| crystal | space group | case | method | result |
|---|---|---|---|---|
| Ag2 Al2 Co1(100) slab | I4mm | d$_{slab}$ = 11.8 Å | r2SCAN meta-GGA | avg. NN distance r$_{NN}$ 2.564 Å; slab thickness between the outermost nuclei 11.52 Å; minimum interatomic distance 2.375 Å |
| Pt2 Sn1 Sr5 | Fmmm | nickel substituting for platinum (Ni$_\text{Pt}$), 1 of 8 replaced | GGA-PBEsol | DOS near E$_F$ (about ±0.4 eV) 0.552 states/eV per atom |
| Al1 As1 Ga1 Sb1(010) slab | Cm | d$_{slab}$ = 5.3 Å | HSE06 hybrid DFT | DOS near E$_F$ (about ±0.2 eV) 0.259 states/eV per atom |
| Pt2 Te1 | P6$_3$/mmc | - | HSE06 hybrid DFT | DOS near E$_F$ (about ±0.4 eV) 0.372 states/eV per atom |